Calculated properties

Zn₂PtO₄ (space group Imma, #74), Imma configuration, 46% heteroatomic pairs | RPA@r2SCAN | heat of formation -0.9 eV/atom
Ga₄Al₂N₅Sb (space group Cm, #8) | TASK (remark: doubtful) | electronic DOS in a window of about ±0.4 eV centered on the Fermi energy 0.150 states/eV per atom